{"compound": "GaN", "system": "fluorine interstitial complexed with manganese replacing gallium (Fᵢ–Mn_Ga), charge 0, spin 3/2, about Cs symmetry, nucleus: Ga with 4 N at 1.94 to 1.98 Å, 3.22 Å from the atom with the most spin, mean of 2 alike", "method": "PBEsol on HSE06 geometries", "remark": "the isotropic part lacks core polarization", "⁶⁹Ga isotropic hyperfine coupling [MHz]": 21.4, "anisotropic part (A∥ − a_iso)/2 of the ⁶⁹Ga hyperfine interaction [MHz]": 1.48}
{"compound": "monoclinic Ga₂O₃", "system": "carbon replacing oxygen (C_O), charge -1, spin 1/2, on the O site with 3 Ga at a mean 1.87 Å, about Cs symmetry, nucleus: Ga with 4 O at 1.84 to 1.85 Å, 3.36 Å from the atom with the most spin, mean of 2 alike", "method": "r²SCAN on HSE06 geometries", "remark": "the isotropic part lacks core polarization; in a test radical the isotropic part was over 25% off the all-electron value", "⁶⁹Ga isotropic hyperfine coupling [MHz]": -6.12, "anisotropic part (A∥ − a_iso)/2 of the ⁶⁹Ga hyperfine interaction [MHz]": 0.23}